According to DFT (r2SCAN), the (001) face of Ag2BaSiS4 in I-42m has an ionization potential of 5.27 eV.
According to r²SCAN+U, the (0001) face of BaNi2As2O8 in R-3 has an ionization potential of 5.19 eV.
According to DFT (r2SCAN), the (0001) surface of AlSiTe in R-3m has an ionization potential of 5.06 eV.
According to DFT (r2SCAN), the (110) face of rutile CoF2 has an ionization potential of 5.91 eV.
According to DFT (r2SCAN), the (100) face of cubic ZrCaF6 has an ionization potential of 9.85 eV.
In the lab, SiC (cubic, F-43m) shows an ionisation energy of 7 eV (photoemission threshold). According to r²SCAN+rVV10, the (11-20) face of 27R-SiC in R3m has an ionization potential of 5.62 eV.
According to DFT (r2SCAN), the (0001) face of Pt3Na4O8 in R-3m has an ionization potential of 1.55 eV.
According to r²SCAN+rVV10, the (0001) face of Au3K2RbP2 in R-3m has an ionization potential of 2.31 eV.
According to r²SCAN+rVV10, the (001) face of BeHg3Te4 in I-42m has an ionization potential of 5.09 eV.
According to r²SCAN+rVV10, the (112) face of Bi2Ba5O2 in P4/mmm has an ionization potential of 3.06 eV.
At the r²SCAN+U level, the (110) face of ZrFeSbO6 in P4_2nm shows an ionization potential of 7.37 eV.
At the DFT (r2SCAN) level, the (110) surface of half-Heusler LiMgP in F-43m shows an ionization potential of 4.82 eV.